Simulation summary

Q: What does PET-OMat-S (machine-learned potential) give for CuAlTe2 [I-42d, No. 122]?
A: The cell volume per atom is 28.0 Å³/atom.

Q: What does DFT (PBEsol) give for ordered PbS0.25Se0.5Te0.25 [R3m, No. 160] (+1.5% (11-20) biaxial strain) (remark: without LO-TO splitting)?
A: The highest Γ-point phonon frequency is 192 1/cm.

Q: What does Stillinger-Weber (force field) give for ordered Hg0.2Zn0.8Se0.6Te0.4 [Imm2, No. 44]?
A: The arithmetic mean of the Voigt and Reuss shear moduli is 26.34 GPa, the E_VRH is 69.83 GPa, the ν_VRH is 0.326, the polycrystalline longitudinal sound velocity is 4.085 km/s, the aggregate shear-wave velocity VS is 2.078 km/s and the Debye temperature from elastic constants is 234.1 K.

Q: What does DFT (PBEsol) give for ordered Hg0.75Cd0.25Se0.5Te0.5 [R3m, No. 160]?
A: The formation enthalpy is -0.24 eV per atom.

Task: estimate the optPBE-vdW result for MgZn2PBr3 [Pm, No. 6].
Answer: calculated band gap Eg 1.77 eV

Q: What does hybrid DFT (HSE06) give for VAl [Cmmm, No. 65] (remark: doubtful: it includes the strain energy of another functional's geometry)?
A: The formation enthalpy is -0.33 eV per atom.

Task: estimate the DFT (PBEsol) result for CuPd [P-6m2, No. 187].
Answer: B0 185 GPa

Task: estimate the HISS result for In4SbN3 [P-43m, No. 215].
Answer: near-Fermi-level density of states (DOS, window half-width ≈ 0.4 eV) 0.221 states/eV per atom

Task: estimate the DFT (PBEsol) result for Cr2CuRuNi2Ga2 [C222, No. 21] (remark: not the ground state).
Answer: calculated band gap Eg 0.00 eV

Task: estimate the BEEF-vdW result for SnPb3Ge4 [P3m1, No. 156].
Answer: formation enthalpy 0.23 eV per atom

Task: estimate the hybrid DFT (HSE06) result for Ca3Ag [P-6m2, No. 187].
Answer: cell volume per atom 37.2 Å³/atom

Task: estimate the DFT (PBEsol) result for TiRhCu [C2/c, No. 15] (+3% (010) biaxial strain).
Answer: cell volume per atom 14.1 Å³/atom